Computed values

Calculations on BaTiBi3(10-10) (P6_3/mmc, #194) (19.5 Å thick) with r2SCAN meta-GGA yield an E_surf of 0.3 J/m².

With MACE-MPA-0 (machine-learned potential), we obtain for HfZr4Zn (P4/mmm, #123) a ΔEf of -0.1 eV/atom.

Calculations on a two-dimensional (2D) nanosheet of W3MoS4Te4 (Cm, #8) (1-layer slab) with optB88-vdW yield an ionization potential (IP) of 5.1 eV.

With DFT (PBEsol), we obtain for Sr2Pt4Zn3Al (P-4m2, #115) an elastic stiffness coefficient c33 of 154.5 GPa, an elastic stiffness coefficient c44 of 32.85 GPa and a Voigt-Reuss-Hill Poisson ratio ν_VRH of 0.368.

Calculations on La_Hf in Hf2Ge (I4/mcm, #140) (1 out of 16) with r2SCAN meta-GGA yield a unit-cell parameter a of 6.654 angstrom, a cell length c of 5.344 angstrom, an average distance from the dopant site to its 15 nearest neighbors of 3.283 angstrom and a per-atom volume change ΔV/V0 of 2.706 %.

Calculations on the (110) surface of ZrTiAg (P4/nmm) (9.8 Å film) with HSE06 hybrid DFT (remark: doubtful: it includes the strain energy of another functional's geometry) yield an E_surf of 1.8 J/m².

Calculations on S substituting for Sb (next to 1 In and 5 Sn) in InSn2Sb3 (I4/mmm) (1 in 15) with DFT-LDA (remark: doubtful) yield a D(E) averaged from about 0.4 eV below to about 0.4 eV above EF of 0.478 states/eV per atom.

Calculations on Pt_Ti in MoSi2-type Ti2Pd (I4/mmm, #139) (1 out of 18) with r2SCAN meta-GGA yield a D(E) averaged from about 0.4 eV below to about 0.4 eV above EF of 0.819 states/eV per atom.

With DFT-LDA, we obtain for Co5Pd(10-10) (P-3m1, #164) (4.4 Å thick) a D(E) averaged from about 0.2 eV below to about 0.2 eV above EF of 1.184 states/eV per atom, a spin polarisation near the Fermi level of -73.27 % and a largest local magnetic moment (spin contribution) of 1.918 Bohr magnetons.

With DFT (PBEsol), we obtain for Ag_Pd (site 2 of 3) in Ba2Pd4As3Bi (C222, #21) (1 out of 12) a ΔE_sub of 0.6 eV.

With HSE06 hybrid DFT, we obtain for NaCuZrTe3(0 0 1) (Pnma, #62) (16.3 Å thick) an E_surf of 0.3 J/m².

With MS0, we obtain for P_Se (site 4 of 4) in PbSnSe2 (P2/m, #10) (1 out of 16) a theoretical gap between the highest occupied and lowest unoccupied levels of 0.000 eV.

With rev-vdW-DF2, we obtain for the (100) surface of Ga4P3Sb (I-42m) (5.6 Å film) (remark: doubtful: the cells may differ in a second way, such as a distortion that only some of them made, so their differences needn't come from the stated change) a theoretical Eg of 0.0 eV.

With HSE06 hybrid DFT, we obtain for the (110) surface of MoPt (Pmma) (4.6 Å film) a theoretical Eg of 0.0 eV.

Calculations on the (110) surface of Hf2Pd3Ag (P4mm) (4.8 Å film) with PET-OMat-S (machine-learned potential) yield an E_surf of 1.4 J/m².

With r2SCAN+SOC, we obtain for Ga substituting for Cu in Cu2Al3 (P-3m1) (1 in 12) a ΔE_sub of 1.7 eV.

Calculations on In_Ag in AgNCO (R-3, #148) (1 out of 6) with r2SCAN meta-GGA yield a ΔE_sub of 0.0 eV.

Calculations on orthorhombic AgAlO2(1 0 0) (5.3 Å thick) with HISS+SOC yield a theoretical direct band gap of 4.185 eV.

Calculations on S substituting for Cl in Rb2PdF2Cl2 (Cmmm) (1 in 8) with HSE06 hybrid DFT yield a theoretical max. energy gap near EF of 1.802 eV, a theoretical gap between the highest occupied and lowest unoccupied levels of 1.802 eV, a net magnetic moment of the simulation cell (spin only) of 1 Bohr magnetons and a largest local magnetic moment (spin contribution) of 0.498 Bohr magnetons.

With r2SCAN meta-GGA, we obtain for K4Sr3CdBi4 (I-42m, #121) an isotropic aggregate VS of 1.317 km/s and a Debye temperature from elastic constants of 124.8 K.

With r2SCAN meta-GGA, we obtain for La3SnSb2 (Immm, #71) a D(E) averaged from about 0.4 eV below to about 0.4 eV above EF of 0.561 states/eV per atom.

Calculations on Ca3Bi3As2PSe2S (P1, #1) with DFT (PBEsol) (remark: doubtful) yield an orientationally averaged electronic relative permittivity εr,∞ of 14.48 and a directionally averaged long-wavelength refractive index of 3.805.

With DFT (PBEsol), we obtain for In_Ti^× (next to 4 In and 4 Ti) in Ti3In (Fm-3m, #225) (simulation box of 32 atoms) a D(E) averaged from about 0.4 eV below to about 0.4 eV above EF of 1.344 states/eV per atom, a spin polarisation near the Fermi level of -9.31 % and a largest local magnetic moment (spin contribution) of 1.001 Bohr magnetons.

With DFT (PBEsol), we obtain for V_Ni^× in TiCo2NiSi2 (P2_1/m, #11) (simulation box of 24 atoms) a D(E) averaged from about 0.4 eV below to about 0.4 eV above EF of 0.651 states/eV per atom.